DFT results

MnNi2Cl6 (space group P-31m, #162) was studied in r2SCAN+U, where its E_f equals -1.23 eV atom⁻¹.
cubic perovskite SnRbBr3 was studied in HSEsol, where its E_f equals -1.23 eV atom⁻¹.
HfBaSe3 (space group Cmcm, #63) was studied in r2SCAN+rVV10, where its E_f equals -1.91 eV atom⁻¹.
NbBr5 (space group C2/m, #12) was studied in r2SCAN+rVV10, where its E_f equals -1.00 eV atom⁻¹. Experimentally, NbBr5 (monoclinic) has a formation enthalpy of -556 kJ/mol (298 K).
Within DFT-PBE, Co3Fe5Sc4 (space group P2, #3) is found to have an E_f of -0.32 eV atom⁻¹.
ScNbIn2 (space group P4/mmm) was studied in DFT (r2SCAN), where its E_f equals -0.24 eV atom⁻¹.
Within DFT-PBE, BaBe2SbAs (space group P4/mmm) is found to have an E_f of -0.45 eV atom⁻¹.
Within DFT (r2SCAN), Na3BO3 (space group P63/m, #176) is found to have an E_f of -2.12 eV atom⁻¹.
LiBO2 (space group Pna21, #33) was studied in hybrid DFT (HSE06), where its E_f equals -2.49 eV atom⁻¹. Measurements on LiBO2 (monoclinic, P21/c) find a formation enthalpy of -1019.2 kJ/mol (298 K).
Within r2SCAN+U+rVV10, V2OF2 (space group C2/c, #15) is found to have an E_f of -2.51 eV atom⁻¹.
Within DFT (r2SCAN), Ti2Co3Si2 (space group R3m) is found to have an E_f of -0.67 eV atom⁻¹.
Within DFT-PBE, double perovskite ZrMgLa2O6 is found to have an E_f of -3.29 eV atom⁻¹.
Within DFT (r2SCAN), SrHgO2 (space group R-3m) is found to have an E_f of -1.85 eV atom⁻¹.
Within r2SCAN+U, PdNiF6 (space group Fm-3m, #225) is found to have an E_f of -1.71 eV atom⁻¹.
Within r2SCAN+rVV10, ScCaCs2Br6 (space group P-6m2, #187) is found to have an E_f of -2.08 eV atom⁻¹.
ZnTl2F8 (space group C2/m, #12) was studied in r2SCAN+rVV10, where its E_f equals -2.19 eV atom⁻¹.
Be2CuNaAs2 (space group P4/nmm, #129) was studied in HSEsol, where its E_f equals -0.24 eV atom⁻¹.
AlBeLa (space group P-6m2, #187) was studied in DFT (r2SCAN), where its E_f equals -0.17 eV atom⁻¹.
CuCrP2S6 (space group Cc) was studied in DFT-PBE, where its E_f equals -0.36 eV atom⁻¹.
CrB (space group Pnma) was studied in DFT-PBE, where its E_f equals -0.50 eV atom⁻¹. Experimentally, CrB (orthorhombic, Cmcm) has a formation enthalpy of -78.9 kJ/mol (298 K).
V2NaO4 (space group P21/m, #11) was studied in r2SCAN+U, where its E_f equals -2.40 eV atom⁻¹.
Ca2AuSb (space group Fm-3m) was studied in r2SCAN+rVV10, where its E_f equals -1.01 eV atom⁻¹.
AgF (space group F-43m, #216) was studied in DFT (r2SCAN), where its E_f equals -1.00 eV atom⁻¹. As measured, AgF (Fm-3m) has a formation enthalpy of -202.9 kJ/mol, or -1.051 eV/atom (298 K).
Ta5Ni4As4 (space group I4/m) was studied in DFT (r2SCAN), where its E_f equals -0.46 eV atom⁻¹.